First-principles data

At the r2SCAN level, F2LiMnO (C2/c) shows a theoretical gap between filled and empty bands at the mesh's k-points, which can be wider than the band gap (0 if under 0.1 eV) of 0.70 eV.

At the PBE+U level, trirutile iron tellurate shows a theoretical gap between filled and empty bands at the mesh's k-points, which can be wider than the band gap (0 if under 0.1 eV) of 1.83 eV.

According to PBE, Fe11HoRe (Imm2) (remark: 4f levels left out) has a theoretical gap between filled and empty bands at the mesh's k-points, which can be wider than the band gap (0 if under 0.1 eV) of 0.00 eV.

At the r2SCAN level, Bi2Fe2Mn2O9 (P2_1/c) shows a theoretical gap between filled and empty bands at the mesh's k-points, which can be wider than the band gap (0 if under 0.1 eV) of 0.74 eV.

At the r2SCAN level, MnO4PtRb3 (Cmcm) shows a theoretical gap between filled and empty bands at the mesh's k-points, which can be wider than the band gap (0 if under 0.1 eV) of 1.20 eV.

At the r2SCAN level, F4FeLiNa (Imma) shows a theoretical gap between filled and empty bands at the mesh's k-points, which can be wider than the band gap (0 if under 0.1 eV) of 1.00 eV.

At the PBE+U level, GdS3Sc (Pnma) shows a theoretical gap between filled and empty bands at the mesh's k-points, which can be wider than the band gap (0 if under 0.1 eV) of 1.77 eV.

According to PBE+U, CoEu2Fe2Ge5 (Ibam) has a theoretical gap between filled and empty bands at the mesh's k-points, which can be wider than the band gap (0 if under 0.1 eV) of 0.00 eV.

According to r2SCAN, O7RuSr3V (I4mm) has a theoretical gap between filled and empty bands at the mesh's k-points, which can be wider than the band gap (0 if under 0.1 eV) of 0.00 eV.

At the PBE+U level, Ag2Mn2O3 (P43212) shows a theoretical gap between filled and empty bands at the mesh's k-points, which can be wider than the band gap (0 if under 0.1 eV) of 0.62 eV.

According to r2SCAN, NaFeGaF6 (P321) has a theoretical gap between filled and empty bands at the mesh's k-points, which can be wider than the band gap (0 if under 0.1 eV) of 1.11 eV.

At the r2SCAN level, Ag6Fe2Na8O9 (P-3) shows a theoretical gap between filled and empty bands at the mesh's k-points, which can be wider than the band gap (0 if under 0.1 eV) of 0.19 eV.

At the r2SCAN level, MnV2As2O10 (Fdd2) shows a theoretical gap between filled and empty bands at the mesh's k-points, which can be wider than the band gap (0 if under 0.1 eV) of 0.85 eV.

At the PBE+U level, F12K4MnNi3 (R-3m) shows a theoretical gap between filled and empty bands at the mesh's k-points, which can be wider than the band gap (0 if under 0.1 eV) of 4.18 eV.

At the PBE+U level, F7Rb2V (Pmmn) shows a theoretical gap between filled and empty bands at the mesh's k-points, which can be wider than the band gap (0 if under 0.1 eV) of 2.46 eV.

According to r2SCAN, Mg4Cr2O7 (Cmce) has a theoretical gap between filled and empty bands at the mesh's k-points, which can be wider than the band gap (0 if under 0.1 eV) of 2.16 eV.